Computed values

Crystal & Symmetry & Functional & Result \\
\hline
rhombohedral Pt$_2$Te$_4$Cl & R$\bar{3}$m, no. 166 & r2SCAN+rVV10 & optical dielectric constant (real part, 633 nm) 7.7; dielectric loss factor ε″ at 633 nm wavelength 26 \\
orthorhombic Na$_5$CoH$_8$ & Cmmm, no. 65 & r²SCAN & convex hull distance ΔE$_{hull}$ 49 meV/atom; atomisation energy per atom 2.31 eV atom⁻¹; crystal density 1.67 g/cm^3 \\